Within optB88-vdW, Mn2CoSn (No. 216) (uniaxial ε_[111] = +2.4%, ε_⊥ = 0) is found to have an electronic DOS in a window of about ±0.2 eV centered on the Fermi energy of 1.336 states/eV per atom, a mean Fermi speed of 2.078 10⁵ m/s, a spin polarization near the Fermi level of -58.03 % and a largest on-site spin moment of 3.221 Bohr magnetons. Within r2SCAN, Be2SSe (No. 122) (under an applied pressure of 12 GPa) is found to have a length of lattice vector a of 4.833 angstrom, a c of 9.662 angstrom, a mass density of 3.798 g/cc, an average nearest-neighbor distance of 2.068 angstrom, a shortest bond length from Be to its first coordination sphere of 2.042 angstrom and a longest Be bond length in the first coordination shell of 2.146 angstrom.